First-principles data

Compound; Symmetry; Case; Theory; Remark; Result
HfZrO4; Pc; Al on Hf's site next to N on O's site, polar orthorhombic phase, Hf and Zr in alternate (001) planes, charge +3, at a 3-fold site of O, C1 symmetry, local vibrational mode: the 2nd highest of 2, an asymmetric O-N-O stretch; PBEsol at r2SCAN's lattice; its lab check passed, but had no case like this; harmonic vibrational frequency 961 cm⁻¹
α-cristobalite SiO2(101) with 4.9 single silanols per nm²; -; "band of the bend of OH bonded to Hf and Ta (mixed with the Hf-O stretch of O bonded to Hf and Ta; the lower in wavenumber of 2 such; one mode per cell) at the reacting site after the step Ta-O-H* + HfCl4 → Ta-O-HfCl3* + HCl (earlier: TaCl5 binds at O-H and loses Cl as HCl, then H2O replaces the grafted group's Cl with OH, releasing HCl (four times)), 1.6 nm² cell"; rev-vdW-DF2; "such values missed their lab check in r2SCAN+rVV10; the product may have lower forms"; harmonic frequency 529 cm⁻¹